Calculated properties

Formula & Case & Functional & Remark & Result \\
\hline
amorphous Ge40S29Se19Te12 & - & r2SCAN with HSE06's shift & a learned potential made the glass; this method failed a lab check: Tauc gap, between like materials & theoretical optical band gap (Tauc) 1.183 eV \\
amorphous ZrO$_2$ & substitutional I impurity at the O site, mean over sites & DFT-HSE06 & this method missed its lab check; a learned potential made the glass; only 2 of 6 sites gave a value & vertical defect level above E$_v$, charge state -1 to 0 3.99 eV; vertical transition level (-1 → 0), depth below the conduction band minimum 1.26 eV \\
amorphous Al2O3 & Ni on Al's site, mean over sites & DFT-HSE06 & this method failed its lab check; a learned potential made the glass; only 3 of 6 sites gave a value & Hubbard correlation energy U_eff of the center with charge 0 1.17 eV \\
amorphous Si$_{17.5}$Al$_{11.7}$Y$_{7.3}$O$_{63.5}$ & - & r2SCAN+rVV10 & a learned potential made the glass; this method failed its lab check; its conductivities tend to be low & thermal conductivity at 300 K from Allen-Feldman theory 0.844 W/(m K); α(300 K) 0.416 mm²/s \\
amorphous AlN & Ag interstitial defect, mean over sites & DFT-HSE06 & this method missed its lab check in oxides; a learned potential made the glass; only 3 of 6 sites gave a value & vertical defect level above E$_v$, charge state 0 to +1 1.54 eV; vertical transition level (0 → +1), depth below the conduction band minimum 2.03 eV; vertical defect level above E$_v$, charge state 0 to -1 3.45 eV; vertical transition level (0 → -1), depth below the conduction band minimum 0.12 eV; vertical defect level above E$_v$, charge state -1 to 0 1.59 eV; vertical transition level (-1 → 0), depth below the conduction band minimum 1.98 eV \\
amorphous Si74Y21Ta5 oxide & - & a learned potential & - & specific mass 3.061 g/cm³; number density of atoms 67.933 atoms/nm³; mean cation coordination number 4.518 \\
amorphous Si$_{25.9}$Mg$_{10.9}$Ca$_{3.6}$O$_{45.8}$N$_{13.7}$ & - & r2SCAN+rVV10 & a learned potential made the glass & ion-clamped dielectric constant 2.84; static dielectric constant 7.63 \\
amorphous germanium-tellurium-selenium (48 at.% Ge, 14 at.% Te and 38 at.% Se) & - & r2SCAN with HSE06's shift & a learned potential made the glass; this method failed a lab check: Tauc gap, between like materials & theoretical optical band gap (Tauc) 0.847 eV \\